Calculated properties

Formula & Symmetry & Case & Method & Remark & Result \\
\hline
the reaction NH3* → NH2* + H* on Si-terminated TaSi2(10-12) & - & - & r2SCAN+rVV10//rev-vdW-DF2 & the same calculation in rev-vdW-DF2 missed its lab check & activation energy from the adsorbed reactant 1.05 eV; apparent activation barrier, referenced to the gas-phase reactant 0.07 eV \\
Al-for-Zn substitution at the (11$\bar{2}$0) 180° domain wall of wurtzite-structure ZnO & - & armchair domain wall, defect charge +1, wall area per defect 116 Å², moving as a flat plane & r2SCAN+rVV10 & not checked against measurements; uncorrected for its images' field, which can attract the wall & migration barrier for the domain-wall step through the defect, easier direction 1.121 eV; migration barrier for the domain-wall step through the defect, harder direction 1.122 eV; overall activation energy for the domain wall to cross the defect, easier direction 1.140 eV; overall DW propagation barrier across the defect site (harder direction) 1.141 eV \\
ScCp3 adsorbed on α-cristobalite SiO2(101) with 4.9 single silanols per nm² & - & coverage 0.61 × 10¹⁴ cm⁻², molecular state & rev-vdW-DF2//r2SCAN+rVV10 & the same calculation in r2SCAN+rVV10 missed its lab check; partly dissociated, with a bond stretched by over 18% & electronic adsorption energy ΔE$_{ads}$, exothermic negative -1.09 eV \\
Hf–O hydrolysis (cluster: Hf(OH)$_{3}$-OHf(OH)$_{3}$, model for: HfO$_{2}$, reagent and solvent: water) & - & +3 explicit H2O, pure H2O, hydrolysis & ωB97M-V/SMD//B3LYP-D4 & this method missed its lab check; the change with temperature is unreliable; the metal has fewer neighbors than in many solids, so may react far more easily than its film; the metal may hold too few waters; ωB97M-V's barriers on metals are below measured ones; forms with a further bridge, which can be much lower, were left out & Gibbs free energy barrier at 80 °C (largest rise from the reactants or any preceding minimum) 67.2 kJ/mol; lg(k/s⁻¹) per bond from Eyring theory in pure H2O at 80 °C 2.9; Gibbs free energy barrier at 160 °C (largest rise from the reactants or any preceding minimum) 69.3 kJ/mol; lg(k/s⁻¹) per bond from Eyring theory in pure H2O at 160 °C 4.6 \\
β-ZrF$_{4}$($\bar{1}$11) surface & - & reaction Zr* + 4 F* + 2 HCl(g) → Zr vacancy + ZrF2Cl2(g) + 2 HF(g) at a top Zr atom (originally bonded to 6 F), lateral cell area of 1.80 nm² & HSE06-D3(BJ)//r2SCAN+rVV10 & r2SCAN+rVV10 missed its lab check on which materials etch & overall reaction energy per atom removed 2.71 eV \\
diamond cubic Si & Fd$\bar{3}$m, No. 227 & Sb$_{Si}$–N$_{i}$ complex, charge +2, Cs symmetry, local vibrational mode: the 2nd highest of 2 & r2SCAN meta-GGA & - & kinetic energy distribution (KED) fraction for the N atom in the defect 0.77; fraction of the mode's kinetic energy on a Si atom 1.75 Å from the defect's N atom 0.12; fraction of the mode's kinetic energy on a Si atom 1.79 Å from the defect's N atom 0.07; fraction of the mode's kinetic energy on a Si atom 1.70 Å from the defect's N atom 0.04; displacement angle θ relative to ⟨110⟩ (defect N) 14 ° \\
a-SiO$_{2}$ (1 OH per 6 Si, Si$_{36}$O$_{75}$H$_{6}$ supercell) & - & one HF molecule, single-cell bottleneck in a ring containing 9 silicon and 9 oxygen atoms, center-to-nearest-atom distance 2.63 Å in the pristine glass, closest approach 1.72 Å between H and O & rev-vdW-DF2 on r2SCAN+rVV10 geometries & not checked against measurements; the glass is a bond-switching model; a lower path may be missing & activation energy for permeation, from the gas phase to the top of the easiest path through the glass -0.23 eV; diffusion activation energy E$_{D}$ (maximum along the most favourable pathway through the glass, measured from the most stable site) 0.41 eV \\
Σ27 (115)[1-10] symmetric tilt grain boundary in CsCl-type RhAl & - & - & DFT (PBEsol) & not checked against measurements & GBE (grain boundary energy) 1.426 J/m² \\
wurtzite ZnO & P63mc & interstitial O, in its lowest form at each charge & HSEsol & not checked against measurements & (+/0) donor level above the valence band 0.58 eV; rate of change with pressure of E$_{T}$ − E$_{V}$ for the (+1/0) level -19 meV/GPa; pressure coefficient of the energy separation from the (+1/0) level up to the CBM 34 meV/GPa \\
an isolated pair of neutral Y and Cd atoms & - & lowest electronic state found, the interaction energy over the bare nuclei's repulsion & scalar-relativistic r2SCAN & not checked against measurements & screening function φ(2.2 Å) 0.000181; screening function φ(2.4 Å) 7.63e-05; screening function φ(2.6 Å) 2.01e-05; screening function φ(2.8 Å) -9.32e-06; screening function φ(3 Å) -2.95e-05 \\
pair of neutral Ca and Sn atoms in vacuum & - & energetically lowest electronic state obtained & scalar-relativistic r2SCAN & - & energy of the highest occupied orbital at an internuclear distance of 0.6 Å -3.82 eV; energy of the highest occupied orbital at an internuclear distance of 0.7 Å -3.77 eV; energy of the highest occupied orbital at an internuclear distance of 0.8 Å -3.11 eV; energy of the highest occupied orbital at an internuclear distance of 0.9 Å -2.59 eV; energy of the highest occupied orbital at an internuclear distance of 1 Å -3.56 eV; energy of the highest occupied orbital at an internuclear distance of 1.1 Å -3.53 eV \\
a-InGaZnO$_{4}$ (low density, 5.24 g/cc) & - & O atom (bonded to 2 In and 2 Zn at 1.98 to 2.27 Å), pristine, quenched model 8 & r2SCAN with semicore states & such values missed their lab check; a learned potential made the glass & NQCC C_Q for ¹⁷O -1.74 MHz \\
aqueous cleavage of the Si-As bond of SiH2(OH)-AsH2 (a cluster model of arsenic-doped silicon) by F⁻ & - & 3 additional explicit water molecules, 1 M etchant, associative mechanism & DLPNO-CCSD(T)/CBS//B3LYP-D4 plus ωB97M-V/SMD solvation & this method missed its lab check & ΔG$_{RC}$ relative to isolated reactants (T = 25 °C) 23.8 kJ/mol; Gibbs free energy of the first transition state (Si-F bond formation) relative to the separated reactants at 25 °C 50.7 kJ/mol; free energy of intermediate 1 (adduct) at 25 °C with respect to the separated reactants 23.6 kJ/mol; Gibbs free energy of TS2 (Si–As bond cleavage) relative to the separated reactants at 25 °C 32.9 kJ/mol; G$_{rel}$ of intermediate 2 after bond scission and attachment of a new group to the center (25 °C, reference: separated reactants) 22.1 kJ/mol; Gibbs free energy of TS3 (H transfer) relative to the separated reactants at 25 °C 25.2 kJ/mol \\
amorphous In-Ga-Zn oxide (In:Ga:Zn = 3:1:2) & - & O atom (bonded to 1 In and 3 Zn; 3.17 Å from the defect) at an O vacancy holding two H (charge 0; as two H on metals; the missing O was bonded to 2 In and 1 Ga; nearest metals In at 1.8 Å, Ga at 2.1 Å, In at 2.4 Å, Ga at 3.1 Å and Zn at 3.4 Å) & r2SCAN meta-GGA & not checked against measurements; a learned potential made the glass; includes a lasting rearrangement of the glass; with the core hole its sign may differ & initial-state O 1s core-level shift (CLS) from the mean O binding energy in the defect-free film 0.11 eV; defect-induced initial-state shift in the O 1s binding energy of the same atom 0.12 eV \\
HF-promoted aqueous hydrolysis of SiCl(OH)$_{2}$-Cl at the Si-Cl bond & - & 3 additional explicit water molecules, 1 M etchant, associative mechanism & DLPNO-CCSD(T)/CBS//B3LYP-D4 plus ωB97M-V/SMD solvation & this method missed its lab check & ΔG$_{RC}$ relative to isolated reactants (T = 25 °C) 17.0 kJ/mol; Gibbs free energy of the first transition state (Si-O bond formation) relative to the separated reactants at 25 °C 50.0 kJ/mol; G(adduct intermediate) − G(separated reactants) at 25 °C 33.5 kJ/mol; ΔG(TS2, Si–Cl cleavage + 3 H transfers) vs. separated reactants at 25 °C 45.4 kJ/mol; relative Gibbs energy of the post-reaction complex (25 °C, separated reactants as zero) -8.1 kJ/mol \\
pristine Ir(111) & - & surface Ir atom (bonded to 9 Ir, and to C of the adsorbate; 0.2 Å above the adsorbate-free surface's top heavy atom; one of 2 alike) beside the adsorbed product of the step ZnEt* → Zn* + Et* (earlier: ZnEt2 dissociates at its bond to Et), θ = 0.98 nm⁻² & r2SCAN+rVV10 & the product may have lower forms & shortest Ir–Ir bond 2.70 angstrom; longest Ir–Ir bond 2.79 angstrom; Ir–C(ads) bond length 2.12 angstrom \\
layered hexagonal GaN alloyed with Lu (41.7% of the cation sublattice), flat layers imposed & - & zero external stress, random alloy modelled by one Ga$_{28}$Lu$_{20}$N$_{48}$ SQS & r2SCAN+rVV10 & not checked against measurements & a-axis lattice constant 3.571 angstrom; c-axis lattice constant 4.670 angstrom \\
dissociative electron attachment to gas-phase HfCl$_{4}$(py) yielding HfCl$_{4}$⁻ and pyridine & - & py: pyridine & r2SCAN-D4//ωB97X-D3(BJ) & not checked against measurements & 0 K thermochemical threshold energy -0.15 eV \\
gaseous PtH⁺ & - & singlet, cation of: platinum monohydride & ωB97X-D3(BJ) & the ion may have a lower form & Pt–H distance 1.505 angstrom \\
gas-phase DEA reaction WF$_{3}$(NH$_{2}$) + e⁻ → WF$_{2}$(NH$_{2}$) + F⁻ & - & - & CCSD(T)//ωB97X-D3(BJ) & not checked against measurements; a ground state's spin is unsure & 0 K thermochemical threshold energy 1.89 eV \\
amorphous WO3 with 4.1 OH per nm² (a model of tungsten's native oxide) & - & reaction hexyne → C6H9* + H* (by C-H scission; hexyne = 3-hexyne), 1.46 nm² cell & optB88-vdW//r2SCAN+rVV10 & r2SCAN+rVV10 missed its lab check on barriers; a lower path may exist; a spin crossing wasn't calculated; its electronic state is in doubt; one patch of a glass that a learned potential made & E$_{a}$ from the adsorbed state 2.01 eV; transition-state level, with the zero of energy at the separated reactants 0.97 eV \\
gaseous ZrF2Cl2 & - & name: dichlorodifluorozirconium & ωB97X-D3(BJ) & - & r(Zr-F) (center to ligand) 1.886 angstrom; r(Zr-Cl) (center to ligand) 2.329 angstrom; ∠Cl–Zr–Cl 110 °; minimum bond angle θ(Cl–Zr–F) 109 °; largest Cl–Zr–F bond angle 110 °; ∠F–Zr–F 109 ° \\
freestanding (111)-oriented ZrO$_{2}$ thin film 5 cation layers thick, cut from the ferroelectric orthorhombic Pca2_1 phase & - & c as the polar axis, H⁺ adsorbed on the negative surface and O exchanged for N on the positive surface, 1 of each per cell of area 46 Å² & r2SCAN+rVV10 & not checked against measurements & mean Bader charge of the cations in cation layer 1 from the face the polarization points toward 2.63 e; mean Bader charge of the cations in cation layer 2 from the face the polarization points toward 2.65 e; mean Bader charge of the cations in cation layer 3 from the face the polarization points toward 2.68 e; mean Bader charge of the cations in cation layer 4 from the face the polarization points toward 2.68 e; mean Bader charge of the cations in cation layer 5 from the face the polarization points toward 2.66 e \\
clean (0001) facet of α-Al$_{2}$O$_{3}$ & - & reaction Al(CF3COO)3* + 3 H* (on O) → Al vacancy holding 3 H + Al(CF3COO)3(g) at a top Al atom (originally bonded to 3 O), lateral cell area of 1.37 nm² & RPBE//r2SCAN+rVV10 & not checked against measurements; a state may be metastable & E$_{des}$ of the etch product 3.53 eV \\